Computed values

Fe₂Pt₃Mn (space group #12) was studied in r²SCAN (remark: not the ground state), where its ΔHf equals -0.42 eV per atom.
Within HSE, Ge₅C₃ (space group #8) (+1% (001) biaxial strain) is found to have a theoretical band-gap energy of 0.00 eV.